Simulation summary

| Crystal | Symmetry | Theory | Remark | Formation energy [eV per atom] |
|---|---|---|---|---|
| Hf₆O | P3̄1c, No. 163 | SevenNet-0 (machine-learned potential) | - | -0.73 |
| Mg₂CdZnS₂O₂ | Pm, No. 6 | MACE-MPA-0 (machine-learned potential) | - | -1.52 |
| ordered In₀.₄Ga₀.₆As | R3m, No. 160 | PBE | - | -0.28 |
| ordered NbAs₀.₅P₀.₅ | Pmm2, No. 25 | PBE | doubtful: it includes the strain energy of another functional's geometry | -0.82 |